Calculated properties

formula & functional & shortest film–substrate distance [Å] & interface dipole [eV] \\
\hline
GaP(100) grown on Ca₂Ta₂O₇(100), lattice match 2 & r²SCAN+rVV10 & 1.85 & -0.341 \\
hexagonal C(0001) grown on Sr₄P₂O(001), lattice match 3 & r²SCAN+rVV10 & 3.12 & 1.21 \\
Na(110) grown on CaCN₂(011̄2) & r²SCAN+rVV10 & 2.53 & 0.750 \\
Hf(101̄0) grown on Cu₃AsS₄(110) & r²SCAN+rVV10 & 2.43 & -1.02 \\